| crystal | system | theory | remark | dilute-gas permeability at 25 °C (log10 of the value in mol/(m s Pa), median of 5 cells) |
|---|---|---|---|---|
| amorphous SiO2 | one HCl molecule | transition-state theory on rev-vdW-DF2 on r2SCAN+rVV10 geometries | not checked against measurements; a learned potential made the glass; may hold only below about 10^5 Pa; uncertain by an order of magnitude or more; a real film may be far more permeable | -38.5 |